DFT results

Within r²SCAN+U, Ruddlesden-Popper Sr3Fe2O6 is found to have a V/N of 14 A^3/atom.
Within r²SCAN, Nb2MnFeRuSi (P2_1/m) is found to have a highest magnetic moment on any atom of 2.64 μ_B, a magnetic polarization J of 0.00 T, an unsigned degree of spin polarisation at EF of 0.00 % and an energy change from FM to the most stable non-FM ordering of -14 meV per magnetic atom.
Ba32OTe31 (R3m) was studied in r²SCAN+rVV10, where its bulk modulus equals 31 GPa.
Within r²SCAN, Ti5V3B8C4 (R-3m) (remark: the magnetic order is undecided) is found to have a highest magnetic moment on any atom of 0.34 μ_B, a magnetic polarization J of 0.03 T, an unsigned degree of spin polarisation at EF of 40 % and an energy change from FM to the most stable non-FM ordering of 1 meV per magnetic atom.
Within r²SCAN, LiTi2CO2 (P6_3/mmc) is found to have a magnetic moment per atom of 0.0 μB per atom.
Within r²SCAN, Nb2WRe5N12 (Cm) is found to have a V/N of 11 A^3/atom.
A (010)-oriented surface of CaNiAl2 (Cmcm) (ISPIN = 1) was studied in r²SCAN, where its workfunction equals 2.4 eV.
Within r²SCAN, the (301) surface of CoOsSiP7 (Pc) (no spin) (remark: may be polar) is found to have a surface energy of 1.5 J/m^2.
BiAsO4 (P2_1/m) was studied in HSE06, where its calculated E_gap equals 4.8 eV.
Within r²SCAN, Bi2MgO6 (Pbcn) is found to have a density of 7.96 g cm⁻³, a decomposition energy ΔEd (compound minus competing phases) of 26 meV atom⁻¹ and an E_coh per atom of 3.97 eV atom⁻¹.
Hg3Te2Se (C2) was studied in r²SCAN+rVV10, where its formation energy equals -0.2 eV atom⁻¹.
Within r²SCAN+rVV10, Tl3BaCd2Cl3F6 (Cmcm) is found to have a formation energy of -2.3 eV atom⁻¹.
Pd2GaO6 (P4_2/mnm) was studied in r²SCAN, where its highest magnetic moment on any atom equals 0.15 μ_B, its magnetic polarization J equals 0.12 T, its unsigned degree of spin polarisation at EF equals 84 % and its energy change from FM to the most stable non-FM ordering equals 13 meV per magnetic atom.
CuCdGeO4 (P4_122) was studied in r²SCANh, where its magnetic moment per atom equals 0.0 μB per atom.
Within r²SCAN, Sc2Ni2In (P4/mbm) is found to have a bulk modulus of 107 GPa.
Within r²SCAN, KBa7V4O16TeI (Cm) is found to have a modulus of rigidity of 15 GPa and an E of 39 GPa.
The (10-2) surface of Cs2KYH6 (P21) was studied in r²SCAN, where its surface energy equals 0.3 J/m^2.
Within r²SCAN, interstitial C in Hf5TaPd8 (P4/mmm) is found to have a single-atom carbon binding energy in the host of 1.25 eV, a relaxation volume of one C interstitial of 4.1 Å³ and a change in the cell's net magnetic moment due to a single carbon interstitial of 0.00 μ_B.
V3Se3I (P3m1) was studied in HSE06, where its calculated smallest direct gap equals 1.84 eV.
An O-site vacancy (V(O)) in Zn3BeO4 (I-42m) was studied in the study of a defect (r²SCAN, against HSE06's band edges), where its E_f(V_O) at EF = E_VBM + Eg/2 in the O-poor limit equals 0.68 eV.
Pr9In2As8 (R-3m) was studied in r²SCAN+rVV10, where its density equals 6.52 g cm⁻³ and its DOS at EF equals 0.162 per eV per atom.
V4Pd2C3 (P-3m1) was studied in r²SCAN, where its magnetic moment per atom equals 0.0 μB per atom.
Within r²SCAN, a (111)-oriented surface of Sc2TaN2 (P4/nmm) is found to have a surface energy of 1.6 J/m^2.
Within r²SCAN, LaPS4 (I4_1/acd) is found to have a modulus of rigidity of 18 GPa and an E of 46 GPa.